First-principles data

amorphous phase of Ni36Al54N10, melt-quench model
functional: PBEsol
remark: a learned potential made the glass
min. N–N NN distance: 2.64 Å
shortest N–Ni distance: 1.95 Å
shortest N–Al distance: 1.81 Å
min. Ni–Ni NN distance: 2.32 Å
shortest Ni–Al distance: 2.21 Å
min. Al–Al NN distance: 2.46 Å